When the TiBi (0001) surface (P6<sub>3</sub>/mmc) (terminated by half a layer of Bi, with Ti beneath) is calculated with r²SCAN, the work function is 4.55 eV.
When the LaCo<sub>2</sub>As<sub>2</sub> (103) surface (I4/mmm) (Co-terminated, with As beneath) is calculated with r²SCAN, the work function is 3.93 eV.
We ran r²SCAN on the YAl<sub>2</sub>Ge<sub>2</sub> (0001) surface (P-3m1) (Al-terminated, with Ge beneath) and found that its work function is 4.13 eV.
We ran r²SCAN on the (110) surface of Ca5MgZn2 (I4/mcm) (ending in Zn over 2 Ca) and found that its work function is 3.20 eV.
When the Cu<sub>2</sub>CdIn<sub>2</sub>Se<sub>5</sub> (100) surface (Cm) (CdSe-terminated, with In beneath) is calculated with r²SCAN+rVV10, the work function is 3.32 eV.
When the (110) surface of Co7NiSi16 (Fm-3m) (ending in Co4Si8 over Co3NiSi8) is calculated with r²SCAN, the work function is 4.97 eV.
When the Sr<sub>4</sub>RhO<sub>6</sub> (10-11) surface (R-3c) (O-terminated, with 2 Sr beneath) is calculated with r²SCAN, the work function is 2.56 eV.
We ran r²SCAN+rVV10 on the (0001) surface of Bi8Se9 (R-3m) (ending in Se over Bi, Se, Bi, Se, Se, Bi, Se, Bi, Se and Se) and found that its work function is 5.13 eV.
We ran r²SCAN+rVV10 on the La<sub>5</sub>Si<sub>2</sub>P<sub>2</sub> (110) surface (Cmce) (La-terminated, with La and Si beneath) and found that its work function is 2.57 eV.
When the Er<sub>5</sub>Mg<sub>24</sub> (211) surface (I-43m) (Mg-terminated, with 2 Mg beneath) is calculated with r²SCAN, the work function is 3.56 eV.
We ran r²SCAN on the Zr<sub>5</sub>AlPb<sub>2</sub> (100) surface (I4/mcm) (Zr-terminated, with Pb beneath) and found that its work function is 4.06 eV.
When the CaCu5-type SrPt<sub>5</sub> (10-11) surface (Pt-terminated, with SrPt<sub>2</sub> beneath) is calculated with r²SCAN, the work function is 4.39 eV.